r2SCAN+rVV10 run on hydroxylated α-cristobalite SiO2(101) (single silanols, 4.9 OH/nm²), band of the O-H stretch of OH bonded to Hf (the 3rd highest in wavenumber of 3 such; one mode per cell) at the reacting site before the step Hf-O-H* + ZrCl4 → Hf-O-ZrCl3* + HCl (earlier: HfCl4 binds at O-H and loses Cl as HCl, then H2O replaces the grafted group's Cl with OH, releasing HCl (three times)), in-plane cell area of 1.6 nm² finished: mean internuclear distance r of the bonds taking part in the stretch = 0.962 angstrom, Cartesian interatomic force constant along the bond = 49.6 eV/Å²
rev-vdW-DF2 run on H-terminated Si(110) (one H per surface Si atom), band of the symmetric C-H stretch of CH3 bonded to Si (3 modes per cell) at the reacting site after the step Si-H* + SiMe3(NMe2) → Si-SiMe3* + HNMe2, in-plane cell area of 1.3 nm² (remark: the product may have lower forms) finished: mean internuclear distance r of the bonds taking part in the stretch = 1.103 angstrom
GGA-PBEsol run on β-Si3N4(0001) with 6.0 NH2 and 6.0 NH per nm², band of the symmetric N-H stretch of hydrogen-bonded NH2 bonded to Hf and Si (one mode per cell) at the reacting site after the step N-H* + Hf(OMe)4 → N-Hf(OMe)3* + MeOH, 1.5 nm² cell (remark: the product may have lower forms) finished: mean internuclear distance r of the bonds taking part in the stretch = 1.031 angstrom